Simulation summary

* TaNiPd2 (space group I4/mmm), compare: mixture: BEEF-vdW against the same mixture relaxed again energy in BEEF-vdW above the mixture of its competing phases 35 meV per atom
* Al1 Be3 N3 (space group P6_3/mmc, No. 194), compare: mixture: BEEF-vdW against the same mixture relaxed again energy in BEEF-vdW above the mixture of its competing phases 82 meV per atom
* Ge2 Ni6 Tm3 (space group Im-3m, No. 229), compare: mixture: BEEF-vdW against the same mixture relaxed again energy in BEEF-vdW above the mixture of its competing phases 15 meV per atom
* Mg2 N9 Zr6 (space group C2/m, No. 12), compare: mixture: BEEF-vdW against the same mixture relaxed again energy in BEEF-vdW above the mixture of its competing phases 22 meV per atom
* Ba3 N28 Si16 Y2 Zr2 (space group P3m1, No. 156), compare: mixture: BEEF-vdW against the same mixture relaxed again energy in BEEF-vdW above the mixture of its competing phases 41 meV per atom
* Os2 Ta1 Zr1 (space group Fm-3m, No. 225), compare: mixture: BEEF-vdW against the same mixture relaxed again energy in BEEF-vdW above the mixture of its competing phases 64 meV per atom
* Bi1 Sr2 (space group I4/mmm, No. 139), compare: mixture: BEEF-vdW against the same mixture relaxed again energy in BEEF-vdW above the mixture of its competing phases 17 meV per atom
* Y4Ge3 (space group I-43d), compare: mixture: BEEF-vdW against the same mixture relaxed again energy in BEEF-vdW above the mixture of its competing phases -16 meV per atom
* Ga3 Si10 Th8 Zn5 (space group P3m1, No. 156), compare: mixture: BEEF-vdW against the same mixture relaxed again energy in BEEF-vdW above the mixture of its competing phases 34 meV per atom
* Mo1 O40 Po1 Ta7 V7 (space group Cm, No. 8), compare: mixture: BEEF-vdW against the same mixture relaxed again energy in BEEF-vdW above the mixture of its competing phases 24 meV per atom
* AuZnAl (space group F-43m), compare: mixture: BEEF-vdW against the same mixture relaxed again energy in BEEF-vdW above the mixture of its competing phases 36 meV per atom
* As1 P1 Zr1 (space group Pnma, No. 62), compare: mixture: BEEF-vdW against the same mixture energy in BEEF-vdW above the mixture of its competing phases 56 meV per atom
* Ga4 Ta1 Zr1 (space group C2/m, No. 12), compare: mixture: BEEF-vdW against the same mixture relaxed again energy in BEEF-vdW above the mixture of its competing phases 57 meV per atom
* Ba1 Fe1 O4 (space group Pnma, No. 62), compare: mixture: BEEF-vdW against the same mixture relaxed again energy in BEEF-vdW above the mixture of its competing phases -137 meV per atom
* B4 Cl1 Sc3 (space group P-6m2, No. 187), compare: mixture: BEEF-vdW against the same mixture relaxed again energy in BEEF-vdW above the mixture of its competing phases 35 meV per atom
* O1 Ta1 (space group Pm-3m, No. 221), compare: mixture: BEEF-vdW against the same mixture relaxed again energy in BEEF-vdW above the mixture of its competing phases 26 meV per atom
* Gd2 H2 Rb1 S2 (space group R-3m, No. 166), compare: mixture: BEEF-vdW against the same mixture relaxed again energy in BEEF-vdW above the mixture of its competing phases 35 meV per atom
* Li11Ti24N36 (space group P2/m), compare: mixture: BEEF-vdW against the same mixture relaxed again energy in BEEF-vdW above the mixture of its competing phases 46 meV per atom
* Nb3C2HS (space group P-3m1, No. 164), compare: mixture: BEEF-vdW against the same mixture relaxed again energy in BEEF-vdW above the mixture of its competing phases 77 meV per atom
* Al3 Cs1 Li2 Zn10 (space group P-62m, No. 189), compare: mixture: BEEF-vdW against the same mixture relaxed again (remark: relaxed again to a volume 9% larger than its try's) energy in BEEF-vdW above the mixture of its competing phases 5 meV per atom
* Zr2AlN MAX phase, compare: mixture: BEEF-vdW against the same mixture energy in BEEF-vdW above the mixture of its competing phases 37 meV per atom
* Ag7 As1 Hg1 O8 S1 Te2 (space group P2_1, No. 4), compare: mixture: BEEF-vdW against the same mixture relaxed again (remark: relaxed again to a volume 8% larger than its try's) energy in BEEF-vdW above the mixture of its competing phases 72 meV per atom
* Na1 O3 W1 (space group C2/m, No. 12), compare: mixture: BEEF-vdW against the same mixture relaxed again energy in BEEF-vdW above the mixture of its competing phases 56 meV per atom